Q: What does r²SCAN+rVV10 give for the band of the scissor of SiH2 bonded to Si (mixed with the scissor of SiH2 bonded to Ge and Si; one mode per cell) at the reacting site after the step Si2H6(g) → Si2H5* + H* (at the two atoms of one dimer (bare Si and bare Ge)) on silicon (001) (clean, 2x1 reconstruction) (slab model with a cell area of 2.4 nm²) (remark: not checked against measurements; the product may have lower forms)?
A: The IR band intensity per simulation cell (electric field along the surface normal) is 0.2 km/mol.

Q: What does r²SCAN+rVV10 give for a monolayer of NbOI₂-structured NbOClI with its Cl above and its I below (geometry optimization started from a polar phase) (remark: not checked against measurements)?
A: The valence band maximum relative to the vacuum above (at X) is -6.369 eV and the E_CBM at Y w.r.t. the vacuum above the top surface is -5.328 eV.

Task: estimate the rev-vdW-DF2 result for adsorbed SiF₃ on Pt(111).
Answer: adsorbate net charge from Bader charge analysis 0.47 e, ΔΦ upon adsorption (1 adsorbate per 1.29 nm²) 0.40 eV and highest unscaled harmonic adsorbate frequency ω_max 889 cm^-1

Q: What does HSE06 on r²SCAN geometries give for an O atom (bonded to 1 In and 2 Ga; 3.57 Å from the defect) at an O vacancy (charge +2; the missing O was bonded to 1 In, 1 Ga and 1 Zn; nearest metals Zn at 2.4 Å, Ga at 2.8 Å, In at 2.9 Å, Ga at 3.1 Å and Ga at 3.2 Å) in non-crystalline In–Ga–Zn oxide with [In]:[Ga]:[Zn] = 1:2:1 (remark: such values missed their lab check; a learned potential made the glass)?
A: The ¹⁷O quadrupole coupling constant (C_Q) is 4.74 MHz.

Q: What does HSE06 give for a regular Si-Si bond with an added H atom near the SiO₂/relaxed Si₀.₅Ge₀.₅(001) interface (at a depth of 0.7 Å in the Si₀.₅Ge₀.₅ from interface 2) (remark: one site in one model; this method missed its lab check)?
A: The a_iso (29Si, atom with the most spin, q = 0) is -418.3 MHz.

Q: What does r²SCAN with a full core hole give for the mean spectrum of 8 random O atoms in amorphous oxide of Ga and Zn in the atomic ratio 1:2 (defect-free quenched configuration #3, spectral broadening 1 eV, measured ZnO peak used as the energy calibration standard) (remark: not checked against measurements; a learned potential made the glass)?
A: The O K-edge peak absorption cross section (single peak) is 1.06 Mb.

Task: estimate the LAK on r²SCAN geometries result for an O atom (bonded to 2 In and 1 Ga; to 3 In and 1 Ga without the defect; 3.00 Å from the defect) at interstitial H (charge -1; as a hydroxyl; nearest metals Ga at 2.3 Å, Ga at 2.4 Å, In at 2.8 Å, In at 3.0 Å and In at 3.1 Å) in amorphous oxide of In and Ga in the atomic ratio 3:1 (remark: such values missed their lab check; a learned potential made the glass; it may ionize in a larger cell; metals trap two of the electrons, and in HSE06 such forms are almost never as stable as charge +1).
Answer: ¹⁷O quadrupole coupling constant (C_Q) 2.93 MHz

Task: estimate the ωB97X-D3(BJ) result for the reactant complex for gas-phase abstraction from WO₂Cl₂ by GeH₃ to give WO₂Cl and GeH₃Cl (multiplicity: doublet).
Answer: W–Cl separation for the bond that undergoes scission in the reaction 2.31 Å, Mayer bond order (MBO) of the W–Cl bond cleaved during the reaction 0.97, Ge–Cl distance (bond formed in the reaction) 3.14 Å and Ge–Cl Mayer BO (bond made in the reaction) 0.09

Task: estimate the RPBE ΔSCF on r²SCAN+rVV10 geometries result for a Cl atom (bonded to W, and to Al of the surface; Cl-W 2.73 Å, Cl-surface Al 2.26 Å; one of 2 alike) of intact adsorbed WCl6 on pristine NiAl(110) (surface concentration Γ = 1.08 nm⁻²) (remark: its lab check passed, but had no case like this; partly dissociated, with a bond stretched by over 18%; may be in another magnetic state; at best metastable, as a reacted form is lower).
Answer: E_B(Cl 2p3/2) (E_F = 0, calibrated to one experimental line) 198.29 eV

Task: estimate the ωB97M-V/SMD//B3LYP-D4 result for the aqueous oxidation of the Si-Sb bond of Si(OH)3-SbH2 (a cluster model of antimony-doped silicon) by peracetic acid (microsolvated by 3 additional waters, 1 mol/L etchant, concerted oxidation) (remark: this method missed its lab check).
Answer: contribution of the gas-phase electronic energy to Δ‡G at T = 25 °C 17.2 kJ mol⁻¹, continuum solvation component of the Gibbs free energy barrier at 25 °C -1.5 kJ mol⁻¹, ΔZPE‡ at 25 °C 1.0 kJ mol⁻¹, thermal enthalpy component of the free energy barrier at 25 °C -2.6 kJ mol⁻¹ and entropy correction (-TΔS) to the Gibbs activation energy at 25 °C 59.9 kJ mol⁻¹

Q: What does PBEsol on rescaled r²SCAN geometries give for interstitial O paired with Ta substituting for Ru in Ru [P6₃/mmc, hexagonal] (cell with 96 lattice sites, defect–defect distance 2.76 Å, 3 bridging host atoms, O 4-fold coordinated to Ru) (remark: not checked against measurements; may not be converged with the k-mesh)?
A: The E_b (positive if bound) is 0.001 eV.

Q: What does r²SCAN ΔSCF on r²SCAN+rVV10 geometries give for a surface Cu atom (bonded to 8 Cu, and to C of the adsorbate; 0.1 Å above the adsorbate-free surface's top heavy atom; one of 2 alike) beside the adsorbed product of the step ZnEt2 → ZnEt* + Et* on bare Cu(100) (coverage 0.99 per nm²) (remark: its lab check passed, but had no case like this; the product may have lower forms)?
A: The E_B(Cu 2p3/2) (E_F = 0, calibrated to one experimental line) is 932.53 eV, the Cu 2p3/2 CLS relative to the substrate component is -0.27 eV, the initial-state contribution to the Cu 2p3/2 core-level shift relative to the substrate peak is -0.30 eV and the final-state term of ΔE_B(Cu 2p3/2) relative to the substrate peak is 0.03 eV.

Task: estimate the harmonic transition-state theory on rev-vdW-DF2 result for SiHBr₂* → SiBr₂* + H* on the Sc/Si-terminated ScSi(010) surface (lattice constants c < a < b) (remark: this method missed its lab check on barriers; only an estimate, as no saddle converged).
Answer: log10 of the reverse rate constant in s⁻¹ at 300 °C, per site at unit coverages 8.8

Q: What does HSE06 ΔSCF on r²SCAN geometries give for the B_Ga–Sn_Ga center in hexagonal GaN (charge +1, atom: Sn with 4 N at 2.04 to 2.08 Å, part of the defect) (remark: such values missed their lab check, which had only other elements)?
A: The Sn 3d BE shift referenced to the tin-on-gallium defect with charge +1 is 0.00 eV.

Task: estimate the DD-r²SCAN + one-dimensional multiphonon theory with HSE06 coupling result for the point defect Ir_Ti in rutile TiO₂ (spin magnetic moments of 1 and 0 μB in charge states 0 and -1, respectively) (remark: depends on the cell's size; depends on where the coupling is taken; such values missed their lab check badly, and real capture can be far faster).
Answer: σ_n (direct multiphonon, 300 K, q = 0) 1.2e-19 cm²

Task: estimate the r²SCAN result for a freestanding 1.24 nm (111) film of TiSi₂ [Fddd, orthorhombic] (a the shortest and c the longest lattice parameter, 20-atomic-layer film, Si-terminated top and bottom by a cut 0.28 Å above the next Si layer, N coverage of 4.4 atoms/nm² as an ordered layer on the top face, temperature 300 K, transport direction [11̄0], partitioned by atomic-sphere projection).
Answer: G_layer/G_total (ballistic, layer 18 from the top, Si) 2.2 %, G_layer/G_total (ballistic, layer 19 from the top, Si) 3.1 % and G_layer/G_total (ballistic, layer 20 from the top, Si) 2.5 %